formula, symmetry, functional, average DOS within approximately ±0.2 eV of the Fermi level [states/eV per atom]
Hf₈Zn, "I4/mmm, no. 139", GAM, 0.962